Simulation summary

formation of WO2(SiHCl2)Cl from WO2Cl2 and SiHCl via gas-phase insertion | ωB97X-D3(BJ) | W-Cl distance (reacting bond in the first reactant) 2.25 Å | W-Cl Mayer bond order (reacting bond in the first reactant) 1.09 | Hirshfeld charge on the W in the first reactant 0.78 e
protolytic elimination of HCl from W(CH3O)Cl4 + CH3OH to form W(CH3O)2Cl3 in the gas phase | ωB97X-D3(BJ) | W-Cl distance (reacting bond in the first reactant) 2.31 Å | W-Cl Mayer bond order (reacting bond in the first reactant) 1.05 | Hirshfeld charge on the W in the first reactant 0.58 e | H-O distance (reacting bond in the second reactant) 0.96 Å | H-O Mayer bond order (reacting bond in the second reactant) 0.98
precursor complex in the gas-phase ligand metathesis of WO(CH3)3Cl with Al(CH3)3 giving WO(CH3)4 and Al(CH3)2Cl, spin-zero state | ωB97X-D3(BJ) | W-Cl distance (bond that the reaction breaks) 2.27 Å | W-Cl Mayer bond order (bond that the reaction breaks) 1.16 | Al-C distance (bond that the reaction breaks) 1.98 Å | Al-C Mayer bond order (bond that the reaction breaks) 0.98 | W-C distance (bond that the reaction forms) 3.51 Å | W-C Mayer bond order (bond that the reaction forms) 0.08
protolytic elimination of HCl from WCl4F + HF to form WCl3F2 in the gas phase | ωB97X-D3(BJ) | W-Cl distance (reacting bond in the first reactant) 2.23 Å | W-Cl Mayer bond order (reacting bond in the first reactant) 1.25 | Hirshfeld charge on the W in the first reactant 0.61 e | H-F distance (reacting bond in the second reactant) 0.93 Å | H-F Mayer bond order (reacting bond in the second reactant) 0.97
the gas-phase ligand exchange WH(O)Cl3 + SiH4 → WH2(O)Cl2 + SiH3Cl | ωB97X-D3(BJ) | W-Cl distance (reacting bond in the first reactant) 2.27 Å | W-Cl Mayer bond order (reacting bond in the first reactant) 1.13 | Hirshfeld charge on the W in the first reactant 0.64 e | Si-H distance (reacting bond in the second reactant) 1.48 Å | Si-H Mayer bond order (reacting bond in the second reactant) 0.96 | Hirshfeld charge on the Si in the second reactant 0.29 e
the reactant complex of the gas-phase protolysis WO2Cl2 + CH3SH → WO2(CH3S)Cl + HCl, singlet | ωB97X-D3(BJ) | W-Cl distance (bond that the reaction breaks) 2.34 Å | W-Cl Mayer bond order (bond that the reaction breaks) 0.93 | H-S distance (bond that the reaction breaks) 1.34 Å | H-S Mayer bond order (bond that the reaction breaks) 0.95 | W-S distance (bond that the reaction forms) 2.60 Å | W-S Mayer bond order (bond that the reaction forms) 0.51
precursor complex in the gas-phase ligand metathesis of WH2Cl3 with AlH3 giving WH3Cl2 and AlH2Cl, doublet spin state | ωB97X-D3(BJ) | W-Cl distance (bond that the reaction breaks) 2.28 Å | W-Cl Mayer bond order (bond that the reaction breaks) 1.15 | Al-H distance (bond that the reaction breaks) 1.73 Å | Al-H Mayer bond order (bond that the reaction breaks) 0.42 | W-H distance (bond that the reaction forms) 1.85 Å | W-H Mayer bond order (bond that the reaction forms) 0.49
the transition state of the gas-phase ligand exchange WO2Cl2 + SiH(CH3)3 → WH(O)2Cl + SiCl(CH3)3, singlet path | ωB97X-D3(BJ) | W-Cl distance (breaking bond) 2.46 Å | W-Cl Mayer bond order (breaking bond) 0.61 | Si-H distance (breaking bond) 1.75 Å | Si-H Mayer bond order (breaking bond) 0.37 | W-H distance (forming bond) 1.77 Å | W-H Mayer bond order (forming bond) 0.52